Simulation summary

a photodiode's simulation (drift-diffusion, with HSE06's gap and AMSET on r2SCAN's bands) predicts that Ca2ZrO4 (Pbam) (remark: for evenly absorbed light, since the calculation absorbs none) has a photodiode bandwidth of 1.52 GHz and a saturation current density of 984.3 A/cm².